{"formula": "amorphous In-Ga oxide (In:Ga = 1:5)", "case": "O atom (bonded to 2 In and 1 Ga; 2.74 Å from the defect) at interstitial H (charge +1; as a hydroxyl; nearest metals Ga at 2.4 Å, Ga at 2.5 Å, Ga at 2.7 Å, Ga at 2.7 Å and In at 3.5 Å)", "xc": "r2SCAN meta-GGA", "remark": "such values missed their lab check; a learned potential made the glass; includes a lasting rearrangement of the glass", "¹⁷O quadrupolar coupling constant C_Q [MHz]": 5.36, "quadrupolar asymmetry parameter ηQ": 0.34}
{"formula": "a-In-Ga-O (cation ratio In:Ga = 2:1)", "case": "O atom (bonded to 2 In and 1 Ga; 2.65 Å from the defect) at an O vacancy holding one H (charge -1; as H on metal; the missing O was bonded to 2 In and 2 Ga; nearest metals In at 1.6 Å, In at 2.0 Å, Ga at 2.2 Å, Ga at 3.0 Å and Ga at 3.3 Å)", "xc": "LAK on r²SCAN geometries", "remark": "such values missed their lab check; a learned potential made the glass; it may ionize in a larger cell; metals trap two of the electrons, and in HSE06 such forms are almost never as stable as charge +1; includes a lasting rearrangement of the glass", "¹⁷O quadrupolar coupling constant C_Q [MHz]": 2.85}
{"formula": "a-In-Zn-O (cation ratio In:Zn = 2:1)", "case": "O atom (bonded to 2 In and 1 Zn at 1.98 to 2.27 Å), pristine, quenched model 3", "xc": "r²SCAN with semicore states", "remark": "such values missed their lab check; a learned potential made the glass", "¹⁷O quadrupolar coupling constant C_Q [MHz]": 1.90}
{"formula": "non-crystalline In–Ga–Zn oxide with [In]:[Ga]:[Zn] = 1:3:6", "case": "O atom (bonded to 1 In and 2 Zn; to 1 Ga and 2 Zn without the defect; 2.16 Å from the defect) at an O vacancy holding one H (charge -1; as H on metal; the missing O was bonded to 1 Ga and 3 Zn; nearest metals Ga at 1.8 Å, Zn at 2.0 Å, Zn at 2.0 Å, Zn at 2.6 Å and In at 3.3 Å)", "xc": "HSE06 on r²SCAN geometries", "remark": "such values missed their lab check; a learned potential made the glass; it may ionize in a larger cell; metals trap two of the electrons, and in HSE06 such forms are almost never as stable as charge +1", "¹⁷O quadrupolar coupling constant C_Q [MHz]": 3.86}
{"formula": "a-In-Zn-O (cation ratio In:Zn = 1:5)", "case": "O atom (bonded to 2 In and 2 Zn; 2.89 Å from the defect) at an O vacancy holding two H (charge +2; as one H on metal and a hydroxyl; the missing O was bonded to 2 In and 2 Zn; nearest metals Zn at 1.8 Å, In at 2.4 Å, In at 2.4 Å, Zn at 2.8 Å and Zn at 3.6 Å)", "xc": "LAK on r²SCAN geometries", "remark": "such values missed their lab check; a learned potential made the glass", "¹⁷O quadrupolar coupling constant C_Q [MHz]": 2.22}
{"formula": "a-Ga-Zn-O (cation ratio Ga:Zn = 2:1)", "case": "O atom (bonded to 3 Ga; 3.33 Å from the defect) at interstitial H (charge +1; as a hydroxyl; nearest metals Zn at 2.3 Å, Ga at 2.4 Å, Zn at 2.8 Å, Ga at 3.0 Å and Ga at 3.1 Å)", "xc": "LAK on r²SCAN geometries", "remark": "such values missed their lab check; a learned potential made the glass", "¹⁷O quadrupolar coupling constant C_Q [MHz]": 5.33}
{"formula": "amorphous In-Zn oxide (In:Zn = 1:3)", "case": "O atom (bonded to 1 In and 3 Zn at 1.96 to 2.22 Å), defect-free, quenched sample 5", "xc": "LAK on r²SCAN geometries", "remark": "such values missed their lab check; a learned potential made the glass; the sign means little, as η is near 1", "¹⁷O quadrupolar coupling constant C_Q [MHz]": 1.73}
{"formula": "non-crystalline In–Ga–Zn oxide with [In]:[Ga]:[Zn] = 2:3:1", "case": "O atom (bonded to 1 Ga and 3 Zn; 3.07 Å from the defect) at interstitial H (charge -1; as H on metal; nearest metals Zn at 1.7 Å, Zn at 2.0 Å, In at 2.4 Å, In at 2.8 Å and Ga at 3.6 Å)", "xc": "LAK on r²SCAN geometries", "remark": "such values missed their lab check; a learned potential made the glass; usually not the lowest form at this charge; includes a lasting rearrangement of the glass", "¹⁷O quadrupolar coupling constant C_Q [MHz]": -1.89}
{"formula": "a-Ga-Zn-O (cation ratio Ga:Zn = 5:1)", "case": "O atom (bonded to 2 Ga and 1 Zn; 3.71 Å from the defect) at interstitial H (charge -1; as H on metal; nearest metals Ga at 1.7 Å, Ga at 1.9 Å, Ga at 2.7 Å, Ga at 3.3 Å and Ga at 3.4 Å)", "xc": "HSE06 on r²SCAN geometries", "remark": "such values missed their lab check; a learned potential made the glass; usually not the lowest form at this charge", "¹⁷O quadrupolar coupling constant C_Q [MHz]": 5.91}
{"formula": "non-crystalline In–Ga–Zn oxide with [In]:[Ga]:[Zn] = 1:4:1", "case": "O atom (bonded to 2 In and 2 Ga; 3.91 Å from the defect) at interstitial H (charge +1; as a hydroxyl; nearest metals Ga at 2.4 Å, Ga at 2.4 Å, Ga at 2.7 Å, In at 3.1 Å and Ga at 3.1 Å)", "xc": "LAK on r²SCAN geometries", "remark": "such values missed their lab check; a learned potential made the glass", "¹⁷O quadrupolar coupling constant C_Q [MHz]": -2.03}
{"formula": "amorphous In-Ga-Zn oxide (In:Ga:Zn = 10:1:1)", "case": "O atom (bonded to 4 In; 3.55 Å from the defect) at an O vacancy with one H 2.7 Å away (charge -1; as H on metal; the missing O was bonded to 3 In; the metals nearest to the vacant site are Ga at 1.6 Å, In at 2.1 Å, In at 2.1 Å, In at 2.2 Å and In at 3.9 Å)", "xc": "r2SCAN meta-GGA", "remark": "such values missed their lab check; a learned potential made the glass; it may ionize in a larger cell; metals trap two of the electrons, and in HSE06 such forms are almost never as stable as charge +1", "¹⁷O quadrupolar coupling constant C_Q [MHz]": 2.51, "quadrupolar asymmetry parameter ηQ": 0.23}
{"formula": "amorphous In-Ga-Zn oxide (In:Ga:Zn = 1:1:2)", "case": "O atom (bonded to 1 Ga and 3 Zn; 2.86 Å from the defect) at interstitial H (charge -1; as a hydroxyl; nearest metals Ga at 2.3 Å, Zn at 2.4 Å, In at 3.0 Å, Ga at 3.1 Å and In at 3.1 Å)", "xc": "HSE06 on r²SCAN geometries", "remark": "such values missed their lab check; a learned potential made the glass; it may ionize in a larger cell; metals trap two of the electrons, and in HSE06 such forms are almost never as stable as charge +1", "¹⁷O quadrupolar coupling constant C_Q [MHz]": -2.97}
{"formula": "a-Ga-Zn-O (cation ratio Ga:Zn = 1:1)", "case": "O atom (bonded to 1 Ga and 2 Zn; 3.07 Å from the defect) at an O vacancy (charge 0; the missing O was bonded to 2 Ga and 1 Zn; nearest metals Ga at 1.4 Å, Zn at 1.9 Å, Ga at 2.0 Å, Ga at 3.3 Å and Ga at 3.4 Å)", "xc": "HSE06 on r²SCAN geometries", "remark": "such values missed their lab check; a learned potential made the glass", "¹⁷O quadrupolar coupling constant C_Q [MHz]": 4.83}
{"formula": "a-Ga-Zn-O (cation ratio Ga:Zn = 1:2)", "case": "O atom (bonded to 4 Zn; 2.66 Å from the defect) at interstitial H (charge -1; as H on metal; nearest metals Zn at 1.7 Å, Zn at 1.8 Å, Zn at 1.9 Å, Zn at 2.6 Å and Zn at 3.3 Å)", "xc": "LAK on r²SCAN geometries", "remark": "such values missed their lab check; a learned potential made the glass; usually not the lowest form at this charge", "¹⁷O quadrupolar coupling constant C_Q [MHz]": 2.47}
{"formula": "a-Ga-Zn-O (cation ratio Ga:Zn = 1:5)", "case": "O atom (bonded to 4 Zn; 2.90 Å from the defect) at an O vacancy holding one H (charge +1; as H on metal; the missing O was bonded to 2 Ga and 1 Zn; nearest metals Ga at 1.7 Å, Zn at 2.0 Å, Ga at 2.9 Å, Zn at 3.1 Å and Ga at 3.4 Å)", "xc": "r2SCAN meta-GGA", "remark": "such values missed their lab check; a learned potential made the glass", "¹⁷O quadrupolar coupling constant C_Q [MHz]": 2.56, "quadrupolar asymmetry parameter ηQ": 0.47}
{"formula": "a-In-Zn-O (cation ratio In:Zn = 1:1)", "case": "O atom (bonded to 2 In and 2 Zn; 2.98 Å from the defect) at an O vacancy with one H 2.0 Å away (charge -1; as H on metal; the missing O was bonded to 3 In and 1 Zn; the metals nearest to the vacant site are Zn at 1.5 Å, In at 2.0 Å, In at 2.3 Å, In at 2.8 Å and In at 3.0 Å)", "xc": "r2SCAN meta-GGA", "remark": "such values missed their lab check; a learned potential made the glass; it may ionize in a larger cell; metals trap two of the electrons, and in HSE06 such forms are almost never as stable as charge +1", "¹⁷O quadrupolar coupling constant C_Q [MHz]": 2.17, "quadrupolar asymmetry parameter ηQ": 0.23}